BiSb3S6 (P21/m) / DD-r²SCANH with spin-orbit coupling / theoretical E_gap: 1.26 eV
(102) ThTlN surface (P4/nmm) / r2SCAN / surface energy: 0.80 J/m^2
La2H4Se (R-3m) / r2SCAN / magnetic moment: 0.00 μ_B/atom
PbPt5Si (P4/mmm) / PBEsol / volume per atom: 16.2 A^3/atom
(30-31) Ti3Hf surface (P63/mmc) / r2SCAN / surface energy: 2.11 J/m^2
InB3O6 (Ibam) / r2SCAN / magnetic moment: 0.00 μ_B/atom
NbTaLi2O6 (R3) / r2SCAN / ion-clamped dielectric constant: 4.79 / minimum optical phonon frequency at q = 0: 150 cm-1 / top of the phonon spectrum at Γ with the LO–TO correction applied: 902 cm-1
HfZrN2 (R-3m), (10-14) surface / RPBE (remark: on (10−14), with the saddle 0.10 eV below the gas) / DFT-RPBE H2O dissociation barrier starting from the gas-phase molecule: 0.00 eV